Relaxed structures from a DFT study of N on P's site at the P core of the 90° Shockley partial in InP (F-43m)

They can include metastable forms and reference structures, such as a clean host or a free molecule. Learned potentials proposed many of the starting structures, and made any amorphous part.

The defect in the dipole's cell (In288NP287, charge +2, net moment 2 μB), relaxed in r2SCAN:
576
Lattice="20.4103 -20.5032 0.021 22.9027 20.5032 -0.0398 0 0 16.707" pbc="T T T"
P 11.421 -10.683 0.018
P 21.139 -7.267 0.003
P 28.308 -7.265 0
In 8.952 -6.4 0.012
In 23.549 -6.403 0.002
In 30.707 -6.438 0.014
P 8.859 -3.836 0.01
P 23.703 -3.843 -0.001
In 33.332 -3.216 0.02
In 18.932 -2.988 -0.001
In 26.112 -2.964 -0.005
P 3.57 -0.448 0.018
P 19.325 -0.447 -0.002
In 8.179 0.44 0.039
P 22.064 2.983 -0.01
P 15.008 3.112 -0.012
In 17.387 3.916 -0.004
In 24.485 3.858 -0.013
P 31.884 6.348 0.038
P 24.597 6.413 -0.007
P 17.439 6.458 0.005
In 34.309 7.234 -0.01
In 19.838 7.284 -0.005
In 27.02 7.253 -0.001
P 12.649 9.82 -0.014
P 19.842 9.833 0.003
P 27.053 9.816 -0.008
In 15.025 10.701 0.005
In 22.239 10.688 -0.01
In 29.473 10.664 0.004
P 22.182 13.246 -0.018
P 29.44 13.231 -0.02
P 14.972 13.263 0.048
In 17.384 14.026 0.001
In 24.585 14.094 -0.027
In 31.864 3.77 0.114
In 14.552 0.602 0.199
P 33.952 -0.695 0.843
In 12.049 0.638 1.435
P 36.008 -0.649 1.726
P 12.749 -3.72 1.944
In 12.673 -6.313 2.035
P 30.049 -0.508 1.998
In 25.382 0.44 1.992
In 40.847 0.437 2.018
P 11.438 3.07 2.004
In 6.753 3.897 2.03
In 13.802 3.978 2.042
In 9.062 7.299 2.036
P 20.798 16.642 2.026
In 23.194 17.501 2.03
P 22.854 20.053 2.021
P 17.628 -17.517 2.077
In 20.036 -16.655 2.083
P 19.916 -14.101 2.086
P 27.088 -14.066 2.073
In 15.03 -13.28 2.091
In 22.318 -13.241 2.085
P 15.038 -10.697 2.089
P 22.291 -10.686 2.085
P 29.448 -10.671 2.081
In 31.858 -9.888 2.093
In 10.217 -9.789 2.112
In 17.464 -9.831 2.092
In 24.689 -9.821 2.086
P 31.848 -7.358 2.092
P 17.519 -7.262 2.097
P 24.731 -7.268 2.085
P 10.235 -7.197 2.098
In 19.947 -6.408 2.093
In 27.13 -6.418 2.084
P 27.285 -3.864 2.057
P 5.213 -3.837 2.096
P 20.102 -3.846 2.098
In 36.506 -3.162 2.11
In 29.701 -3.052 2.053
In 7.636 -2.965 2.13
In 22.532 -2.974 2.083
In 15.284 -2.944 2.064
P 15.857 -0.443 2.143
P 22.935 -0.432 2.058
In 4.756 0.429 2.11
In 18.248 0.432 2.122
P 4.398 2.972 2.068
P 18.497 2.986 2.087
P 25.705 2.986 2.062
In 35.55 3.692 2.06
In 28.163 3.811 2.07
In 20.899 3.851 2.085
P 35.512 6.294 2.06
P 21.002 6.407 2.086
P 28.243 6.379 2.08
P 13.845 6.503 2.081
In 30.678 7.222 2.131
In 16.247 7.307 2.084
In 23.405 7.272 2.084
P 23.435 9.832 2.081
P 30.707 9.806 2.094
P 16.229 9.855 2.092
In 18.635 10.667 2.09
In 25.846 10.683 2.079
P 18.582 13.217 2.092
P 25.807 13.247 2.067
In 20.967 14.087 2.068
In 28.223 14.1 2.071
In 34.232 -6.534 2.23
P 7.221 -0.414 2.217
P 33.045 2.838 2.231
P 34.144 -4.002 2.309
In 32.373 0.357 2.601
P 12.187 -0.402 3.852
P 39.571 -0.444 4.042
In 28.837 0.412 4.037
In 37.087 0.418 3.977
In 26.13 -2.995 4.146
In 11.604 -2.91 4.092
P 26.447 -0.446 4.129
In 1.13 0.427 4.138
P 14.909 2.989 4.121
P 36.854 2.96 4.138
P 7.918 3.12 4.146
In 39.292 3.83 4.121
In 10.305 3.971 4.099
P 10.262 6.497 4.124
P 24.419 16.64 4.126
In 19.631 17.519 4.124
P 21.23 -17.527 4.172
In 23.62 -16.656 4.175
P 16.279 -14.113 4.174
P 23.505 -14.108 4.175
In 18.698 -13.252 4.174
In 25.894 -13.246 4.172
P 11.425 -10.701 4.189
P 18.68 -10.691 4.174
P 25.854 -10.7 4.175
In 28.247 -9.865 4.172
In 13.836 -9.784 4.169
In 21.093 -9.833 4.174
P 21.146 -7.274 4.174
P 28.251 -7.329 4.176
P 13.864 -7.193 4.151
In 30.665 -6.599 4.186
In 16.317 -6.376 4.183
In 23.554 -6.407 4.171
In 9.024 -6.286 4.188
P 30.652 -4.079 4.158
P 23.715 -3.851 4.161
P 37.697 -3.911 4.209
P 16.436 -3.808 4.193
P 9.049 -3.671 4.187
In 3.923 -3.013 4.171
In 18.91 -2.97 4.184
P 3.543 -0.464 4.157
P 19.344 -0.433 4.239
In 14.646 0.429 4.201
In 21.785 0.433 4.179
P 29.36 2.931 4.179
P 22.083 2.983 4.167
In 24.505 3.849 4.157
In 17.311 3.851 4.162
P 31.886 6.319 4.234
P 17.397 6.41 4.173
P 24.613 6.412 4.166
In 34.313 7.211 4.156
In 12.661 7.307 4.172
In 19.803 7.251 4.172
In 27.035 7.265 4.165
P 12.642 9.838 4.177
P 19.822 9.806 4.174
P 27.077 9.836 4.163
In 15.052 10.626 4.212
In 22.219 10.674 4.167
In 29.5 10.706 4.174
P 22.168 13.233 4.157
P 29.502 13.292 4.155
In 17.394 14.04 4.19
In 24.57 14.082 4.151
In 8.26 0.614 4.318
In 31.861 3.734 4.318
P 15.024 13.161 4.272
In 32.941 -3.138 4.443
P 32.269 -0.651 5.104
In 10.966 0.629 5.799
P 30.194 -0.641 5.942
P 36.136 -0.51 6.129
In 40.819 0.428 6.135
In 29.605 -3.131 6.237
In 25.361 0.447 6.25
P 4.393 2.981 6.243
P 11.429 3.087 6.194
In 20.888 3.841 6.249
In 28.134 3.838 6.243
In 13.848 3.884 6.234
P 13.835 6.43 6.245
P 35.561 6.389 6.249
In 9.064 7.294 6.222
In 25.841 10.672 6.249
P 25.798 13.236 6.239
In 20.97 14.089 6.246
In 28.213 14.086 6.236
P 20.826 16.648 6.221
In 23.214 17.51 6.22
P 22.854 20.062 6.18
P 17.604 -17.524 6.255
In 20.019 -16.665 6.26
P 19.904 -14.109 6.266
P 27.087 -14.066 6.27
In 22.308 -13.251 6.266
In 15.074 -13.232 6.264
P 15.056 -10.662 6.255
P 22.279 -10.695 6.267
P 29.45 -10.671 6.261
In 31.855 -9.869 6.291
In 10.22 -9.797 6.277
In 17.483 -9.82 6.262
In 24.677 -9.832 6.262
P 17.535 -7.258 6.257
P 24.714 -7.28 6.265
P 31.846 -7.334 6.302
P 10.233 -7.204 6.274
In 19.961 -6.406 6.262
In 27.115 -6.45 6.268
In 12.669 -6.319 6.26
P 5.194 -3.855 6.255
P 27.21 -3.898 6.262
P 20.123 -3.849 6.258
P 12.736 -3.723 6.26
In 36.502 -3.056 6.281
In 7.617 -2.98 6.253
In 22.558 -2.984 6.258
In 15.248 -2.919 6.297
P 7.058 -0.458 6.295
P 22.945 -0.441 6.267
In 4.653 0.432 6.252
In 18.097 0.443 6.303
P 18.472 2.989 6.256
P 25.691 2.992 6.254
In 35.642 3.828 6.273
In 6.755 3.897 6.264
P 20.995 6.401 6.258
P 28.235 6.398 6.26
In 30.672 7.233 6.302
In 16.236 7.262 6.274
In 23.401 7.264 6.25
P 16.237 9.807 6.302
P 23.428 9.826 6.254
P 30.704 9.813 6.265
In 18.636 10.647 6.266
P 18.592 13.196 6.267
In 34.235 -6.519 6.375
P 15.619 -0.373 6.406
P 33.224 2.92 6.428
P 34.181 -3.978 6.483
In 33.852 0.445 6.808
P 10.535 -0.469 8.068
In 29.148 0.42 8.197
In 37.369 0.397 8.163
P 21.227 -17.529 8.348
In 25.895 -13.207 8.349
In 28.276 -9.816 8.348
P 13.893 -7.233 8.328
In 16.336 -6.401 8.348
P 16.483 -3.842 8.343
In 11.278 -2.951 8.261
In 18.935 -2.986 8.347
P 39.755 -0.462 8.269
P 26.654 -0.438 8.265
In 1.121 0.421 8.332
In 21.748 0.437 8.333
P 36.882 2.926 8.345
P 7.939 2.993 8.325
P 22.064 2.984 8.342
P 29.397 2.961 8.312
P 15.007 3.111 8.344
In 39.293 3.845 8.32
In 10.284 3.942 8.296
In 24.487 3.857 8.337
P 24.597 6.412 8.344
P 10.255 6.471 8.306
In 34.311 7.228 8.344
In 12.662 7.271 8.332
In 27.02 7.251 8.349
P 12.65 9.805 8.342
P 27.052 9.815 8.342
In 22.234 10.692 8.345
P 29.439 13.229 8.331
P 22.178 13.251 8.339
In 24.583 14.096 8.329
P 24.439 16.655 8.316
In 19.633 17.486 8.323
In 23.618 -16.659 8.354
P 16.283 -14.099 8.357
P 23.514 -14.104 8.353
In 18.701 -13.242 8.357
P 11.422 -10.688 8.372
P 18.678 -10.681 8.356
P 25.877 -10.66 8.351
In 13.844 -9.81 8.35
In 21.092 -9.824 8.356
P 21.144 -7.264 8.356
P 28.307 -7.266 8.357
In 8.95 -6.402 8.364
In 23.555 -6.401 8.355
In 30.709 -6.435 8.383
P 30.794 -3.872 8.371
P 37.689 -3.937 8.357
P 8.855 -3.837 8.362
P 23.723 -3.841 8.356
In 3.95 -3 8.354
In 26.139 -2.968 8.357
P 3.567 -0.45 8.375
P 19.327 -0.445 8.351
In 8.172 0.436 8.394
In 17.384 3.921 8.355
P 31.89 6.332 8.392
P 17.434 6.464 8.369
In 19.834 7.286 8.351
P 19.838 9.835 8.36
In 15.043 10.644 8.393
In 29.473 10.661 8.353
In 17.391 14.022 8.35
In 31.877 3.748 8.473
P 15.001 13.189 8.452
In 14.55 0.602 8.551
In 33.191 -3.094 8.681
P 33.948 -0.627 9.252
In 12.049 0.638 9.788
P 36.021 -0.651 10.083
P 12.748 -3.72 10.296
In 25.39 0.44 10.345
P 17.63 -17.517 10.437
In 20.037 -16.654 10.44
P 19.916 -14.101 10.441
P 27.089 -14.064 10.427
In 15.03 -13.279 10.448
In 22.318 -13.241 10.44
P 15.038 -10.696 10.444
P 22.291 -10.686 10.44
P 29.451 -10.668 10.434
In 31.862 -9.883 10.442
In 17.464 -9.831 10.446
In 24.69 -9.821 10.442
P 24.73 -7.267 10.441
P 10.235 -7.197 10.449
In 19.947 -6.408 10.444
In 27.129 -6.418 10.441
In 12.672 -6.312 10.387
P 27.278 -3.863 10.448
P 20.102 -3.845 10.447
In 22.531 -2.973 10.431
In 15.283 -2.944 10.414
P 30.072 -0.509 10.372
P 22.94 -0.431 10.41
In 40.852 0.438 10.383
P 4.398 2.973 10.421
P 18.497 2.986 10.441
P 25.706 2.986 10.414
P 11.436 3.068 10.361
In 35.545 3.694 10.44
In 28.164 3.81 10.425
In 6.752 3.898 10.383
In 20.899 3.852 10.437
In 13.8 3.975 10.399
P 35.512 6.295 10.421
P 21.002 6.408 10.44
P 28.243 6.379 10.431
P 13.845 6.501 10.44
In 9.063 7.302 10.389
In 23.405 7.273 10.435
P 23.435 9.832 10.433
P 30.707 9.806 10.443
In 25.846 10.684 10.43
P 25.807 13.247 10.42
In 20.967 14.088 10.432
In 28.222 14.1 10.423
P 20.803 16.643 10.434
In 23.198 17.501 10.408
P 22.858 20.053 10.382
In 10.217 -9.788 10.463
P 31.853 -7.352 10.454
P 17.519 -7.261 10.45
P 5.212 -3.837 10.451
In 36.511 -3.168 10.465
In 29.69 -3.05 10.487
In 7.636 -2.966 10.484
P 15.854 -0.443 10.495
In 4.756 0.43 10.464
In 18.245 0.432 10.474
In 30.678 7.223 10.477
In 16.248 7.305 10.46
P 16.232 9.852 10.496
In 18.636 10.668 10.451
P 18.583 13.218 10.451
In 34.234 -6.52 10.593
P 7.219 -0.415 10.575
P 33.04 2.838 10.615
P 34.161 -3.989 10.844
In 32.384 0.352 11.044
P 12.186 -0.401 12.206
In 37.063 0.382 12.348
In 11.606 -2.909 12.446
P 39.559 -0.444 12.399
In 28.844 0.413 12.401
P 21.235 -17.525 12.528
In 23.625 -16.653 12.53
P 16.276 -14.119 12.529
P 23.51 -14.105 12.53
In 18.695 -13.256 12.528
In 25.899 -13.243 12.527
P 11.424 -10.694 12.543
P 18.678 -10.694 12.528
P 25.862 -10.697 12.53
In 28.256 -9.861 12.527
In 13.836 -9.781 12.523
In 21.09 -9.835 12.528
P 21.141 -7.276 12.528
P 28.253 -7.325 12.532
P 13.864 -7.191 12.504
In 30.661 -6.589 12.549
In 16.316 -6.375 12.536
In 23.548 -6.408 12.525
In 9.025 -6.284 12.54
P 23.693 -3.851 12.519
P 16.434 -3.808 12.545
P 9.052 -3.67 12.539
In 3.93 -3.011 12.53
In 18.906 -2.971 12.532
In 26.099 -2.989 12.511
P 3.548 -0.462 12.515
P 26.449 -0.442 12.487
In 1.135 0.429 12.496
In 21.783 0.433 12.528
P 29.355 2.936 12.538
P 36.852 2.934 12.507
P 14.91 2.987 12.475
P 22.083 2.983 12.518
P 7.92 3.125 12.5
In 17.312 3.845 12.519
In 39.286 3.821 12.478
In 24.504 3.851 12.507
In 10.306 3.981 12.454
P 17.403 6.403 12.538
P 24.614 6.413 12.516
P 10.266 6.509 12.478
In 34.312 7.22 12.511
In 12.665 7.321 12.527
In 19.806 7.251 12.528
In 27.035 7.267 12.516
P 19.827 9.805 12.532
P 27.078 9.837 12.514
P 12.647 9.856 12.53
In 22.224 10.671 12.522
In 29.5 10.708 12.524
P 22.172 13.229 12.515
P 29.503 13.293 12.506
In 17.387 14.048 12.539
In 24.573 14.081 12.507
P 24.429 16.639 12.492
In 19.578 17.517 12.516
P 30.741 -4.075 12.56
P 37.628 -3.907 12.612
P 19.343 -0.435 12.589
In 14.644 0.428 12.554
P 31.88 6.341 12.59
In 15.04 10.688 12.596
In 8.262 0.618 12.67
In 31.847 3.763 12.674
P 14.997 13.239 12.679
In 33.058 -3.232 13.093
P 32.277 -0.707 13.552
In 10.965 0.633 14.151
P 30.176 -0.664 14.314
P 36.048 -0.576 14.467
In 40.817 0.425 14.485
P 11.43 3.091 14.546
P 22.852 20.063 14.533
P 17.609 -17.527 14.607
In 20.022 -16.665 14.614
P 19.904 -14.11 14.619
P 27.104 -14.049 14.623
In 22.308 -13.252 14.62
In 15.075 -13.23 14.618
P 15.055 -10.661 14.608
P 22.278 -10.696 14.62
P 29.486 -10.633 14.614
In 10.219 -9.791 14.631
In 17.481 -9.821 14.615
In 24.676 -9.834 14.616
In 31.895 -9.803 14.642
P 17.532 -7.259 14.611
P 24.706 -7.283 14.618
P 31.91 -7.252 14.649
P 10.233 -7.199 14.628
In 27.106 -6.455 14.621
In 19.957 -6.408 14.616
In 12.671 -6.318 14.613
P 5.204 -3.855 14.609
P 20.109 -3.851 14.611
P 27.186 -3.905 14.614
P 12.738 -3.722 14.613
In 29.578 -3.158 14.583
In 36.24 -3.163 14.643
In 7.625 -2.977 14.607
In 22.537 -2.981 14.613
P 7.064 -0.454 14.648
P 22.937 -0.441 14.619
In 4.661 0.44 14.606
In 25.35 0.454 14.6
P 4.403 2.989 14.597
P 18.477 2.981 14.609
P 25.685 2.997 14.607
In 20.891 3.839 14.602
In 28.127 3.845 14.599
In 35.643 3.839 14.624
In 6.765 3.911 14.618
In 13.849 3.887 14.586
P 13.836 6.435 14.597
P 21 6.398 14.612
P 28.232 6.404 14.614
P 35.561 6.397 14.602
In 9.081 7.325 14.576
In 16.234 7.272 14.627
In 23.406 7.262 14.604
P 23.434 9.822 14.608
P 30.702 9.824 14.62
In 18.639 10.655 14.62
In 25.846 10.671 14.603
P 18.587 13.202 14.621
P 25.804 13.234 14.593
In 20.966 14.082 14.6
In 28.218 14.086 14.589
P 20.819 16.641 14.576
In 23.206 17.512 14.574
In 34.238 -6.203 14.737
In 15.249 -2.92 14.651
In 18.098 0.437 14.656
In 30.664 7.248 14.657
P 16.239 9.82 14.655
N 34.203 -3.971 14.82
P 15.619 -0.374 14.759
P 33.216 2.958 14.778
In 33.831 0.502 15.193
P 10.539 -0.469 16.421
In 37.337 0.347 16.48
In 29.126 0.419 16.538
In 11.282 -2.95 16.616
P 39.738 -0.463 16.612
P 26.634 -0.436 16.615
In 10.287 3.95 16.647
In 19.572 17.484 16.637
P 21.231 -17.529 16.701
In 23.621 -16.658 16.707
P 16.278 -14.109 16.709
P 23.518 -14.102 16.705
In 18.696 -13.248 16.71
In 25.898 -13.204 16.701
P 18.675 -10.685 16.709
P 25.882 -10.658 16.703
In 13.843 -9.809 16.704
In 21.089 -9.827 16.708
In 28.283 -9.814 16.699
P 13.893 -7.232 16.682
In 16.336 -6.402 16.703
P 30.864 -3.879 16.658
P 37.609 -3.937 16.67
P 16.481 -3.842 16.698
In 3.956 -2.998 16.703
In 1.123 0.422 16.683
In 21.745 0.436 16.687
P 36.877 2.894 16.677
P 7.943 2.998 16.679
P 29.39 2.962 16.663
In 39.285 3.831 16.667
P 10.259 6.481 16.658
In 12.665 7.284 16.681
P 24.447 16.654 16.66
